Calculated properties

Q: What does optB88-vdW give for a neutral tellurium interstitial in ordered HfSe1.75Te0.25 (P3m1, trigonal) (36-atom supercell, referenced to the pure elements) (remark: doubtful: it includes the strain energy of another functional's geometry)?
A: The defect formation energy is 2.7 eV.

Task: estimate the HSE result for Cu2PdY3(110) surface (P4/mmm, tetragonal) (d_slab = 7.3 Å) (remark: doubtful: it includes the strain energy of another functional's geometry).
Answer: surface energy σ 1.1 J/m^2

Q: What does GGA-PBEsol give for AlAu6Y (C2/m, monoclinic)?
A: The electronic DOS in a window of about ±0.4 eV centered on the Fermi energy is 0.312 states/eV per atom.

Task: estimate the SOGGA result for a neutral thorium vacancy (4-fold site) in Th3N4 (R-3m, rhombohedral) (N-rich limit, 28-atom supercell).
Answer: defect formation energy 6.9 eV

Q: What does HSE give for TaNbC (P3m1)?
A: The computed band gap is 0.0 eV.

Task: estimate the rev-vdW-DF2 result for the (010) surface of Ta2Pd (Fmmm) (12.8 Å film).
Answer: electronic DOS in a window of about ±0.2 eV centered on the Fermi energy 0.844 states/eV per atom

Q: What does HSE12 give for Ni5Co(110) surface (P4/mmm, tetragonal) (d_slab = 5.2 Å) (remark: doubtful: it includes the strain energy of another functional's geometry)?
A: The surface energy σ is 1.0 J/m^2.

Task: estimate the r²SCAN result for Li2Ba2SbBi(11-20) surface (P-6m2, hexagonal) (d_slab = 12.3 Å).
Answer: electron affinity (EA) 2.5 eV